[r2SCAN] W₂C [#162], Ag-on-C substitution, lowest-energy inequivalent site (remark: not checked against measurements): E_sol(Ag), μ_Ag = E_bulk(Ag), μC = E(diamond) = 6.29 eV
[PBE0-D3(BJ) on r2SCAN+rVV10 geometries] P-doped amorphous SiO2 (PSG) with eight Si atoms for every P atom (simulation cell Si₃₂P₄O₇₄), one He atom, at the minimum-energy site of one simulation cell, centre 2.97 Å from the closest atom of the guest-free glass, closest contact He···O = 2.98 Å (remark: not checked against measurements; the glass is a bond-switching model): incorporation energy E_inc (free-gas reference, negative means bound) = -0.04 eV